Simulation summary

Formula & Case & Theory & Remark & E_seg relative to the middle of the film (negative means favorable) [eV per Zn] \\
\hline
a free-standing (101) film of 6 cation layers cut from anatase (I41/amd) TiO2 & 2×1 cell, bare, doped with 1 Zn for Ti and 1 O vacancy per 39 Å² cell, dopants in the second cation layer & r2SCAN on r2SCAN+rVV10 geometries & the same calculation in r2SCAN+rVV10 missed its lab check & -0.182 \\